Q: What does HSE06 give for CaAgIrF6 (calcium silver iridium fluoride) (P-31c, trigonal)?
A: The theoretical Eg^dir is 3.91 eV, the theoretical band gap with SOC is 3.53 eV and the theoretical lowest direct energy gap with spin–orbit effects is 3.53 eV.

Q: What does HSE06 give for CsAg5Cl8 (cesium silver chloride) (P-1, triclinic)?
A: The theoretical Eg^dir is 0.50 eV.

Task: estimate the HSE06 result for N2H8Ge7O15 (C2/c, monoclinic).
Answer: theoretical Eg^dir 4.89 eV and theoretical band gap with SOC 4.89 eV

Q: What does HSE06 give for C15H11N5O (P-1, triclinic)?
A: The theoretical Eg^dir is 2.88 eV and the theoretical band gap with SOC is 2.84 eV.